Calculated properties

## AlH3 [R-3c], pressure: 20 GPa
WC results
conduction-band effective mass: 0.33 mₑ

## YNi2Ga [P63/mmc]
HSE results
remark: doubtful: it includes the strain energy of another functional's geometry
E_form: -0.61 eV/atom